Computed values

Formula & Symmetry & System & Method & net spin moment [Bohr magnetons per atom] & measured \\
\hline
CeGdCuO₄ & Cmcm & - & r2SCAN & 1.1 & - \\
FePt2Li & P4/mmm & on the lattice of FePt2Ni & rSCAN & 0.9 & - \\
Cs3Fe2ZnF9 & P63/mmc & - & PBE+U & 0.0 & - \\
BiFeO3 & P4mm & - & r2SCAN & 0.0 & BiFeO3 (perovskite): saturation moment per atom = 0.01 μB (in a saturating field, 5 K, weak ferromagnetism of canted antiferromagnet, epitaxial film, SQUID magnetometry) \\